First-principles data

| formula | system | theory | remark | result |
|---|---|---|---|---|
| monoclinic P21/c HfO2 doped with 18.8% Ti on the cation sites | zero external stress, random alloy modelled by one Hf26Ti6O64 SQS | GGA-PBEsol | not checked against measurements | computed Eg (counting any defect levels) 2.90 eV |
| Al(CH3)3 adsorbate on Al3Ti(110), Al-terminated | - | rev-vdW-DF2 | some starts fell apart, so it may be short-lived | ΔZPE of adsorption 0.03 eV; adsorbate net charge from Bader charge analysis -1.03 e; ΔΦ_ads at an area of 1.4 nm² per adsorbate -0.22 eV; highest adsorbate normal-mode frequency (harmonic approximation) 2996 1/cm |